Calculated properties

Compound; Space group; Method; Bulk elastic modulus [GPa]
GaAlPSb; Pmm2; optB88-vdW; 60